First-principles data

| Compound | Symmetry | Method | Remark | Total magnetic moment per atom [μB/atom] |
|---|---|---|---|---|
| Cu2ZnGeSe2S2 | C2, no. 5 | DFT-r2SCAN | - | 0.00 |
| Ti7VF24 | P-1, no. 2 | r²SCAN+U | - | 0.28 |
| chalcopyrite Ga2AsP | I-42d, no. 122 | HSE06+D3 | - | 0.00 |
| Sc6VO12 | R-3, no. 148 | DFT-r2SCAN | - | 0.05 |
| BaScF5 | C2/c, no. 15 | DFT-r2SCAN | - | 0.00 |
| 1T-HfTe2 | - | rev-vdW-DF2 | - | 0.00 |
| Ag3SbSe4 | I-42m | r²SCAN+rVV10 | - | 0.00 |
| Y2Ir3Al5 | Ibam, no. 72 | DFT-r2SCAN | - | 0.00 |
| Hg2CdTe2Se | P3m1, no. 156 | DFT-r2SCAN | - | 0.00 |
| Ho8CoCu8Pb7 | Fmm2, no. 42 | DFT-PBEsol | 4f moments left out | 0.00 |
| MnCo4Ga3 | Fmm2, no. 42 | DFT-r2SCAN | - | 0.00 |
| Pr2Ti3O8Cl2 | Pbcn, no. 60 | DFT-r2SCAN | 4f moments left out | 0.00 |
| Rb3Cu8Se6 | C2/m, no. 12 | r²SCAN+rVV10 | - | 0.00 |
| Li2Ti2Sb2O | I4/mmm, no. 139 | DFT-r2SCAN | - | 0.00 |
| Ga24ZrSi5O48 | P2/m | r²SCANh | - | 0.00 |
| Co21B6Sb2 | Fm-3m | DFT-r2SCAN | - | 0.86 |
| Li2CdSn2 | I4_1/amd, no. 141 | r²SCAN+rVV10 | - | 0.00 |
| Ca15Cu16CrO32 | C2/m, no. 12 | r²SCAN+U | the magnetic order is undecided | 0.05 |
| MnSiF6 | R-3, no. 148 | DFT-HSE06 | the magnetic order is undecided | 0.00 |
| TiPt3Cu2 | Cmmm | DFT-r2SCAN | - | 0.00 |
| NaH2As3O9 | P-1, no. 2 | r²SCAN+rVV10 | - | 0.00 |
| Nb3Se2 | I4/mmm | r²SCAN+D4 | - | 0.00 |
| CdI2-type SiS2 | P-3m1, no. 164 | HSE06+D3 | - | 0.00 |
| Mg3ZnSe4 | Pmn2_1, no. 31 | DFT-r2SCAN | - | 0.00 |